Calculated properties

Al1 Cu3 Pt2 Ta1 Ti1 (Pmm2) was studied in PET-OMat-S (machine-learned potential) (remark: doubtful: the cell and its end members may not have kept one structure), where its ΔE_mix vs. Pmm2 TiTaPt2Al4 and Pmm2 TiTaPt2Cu4 equals -7.300 meV per atom.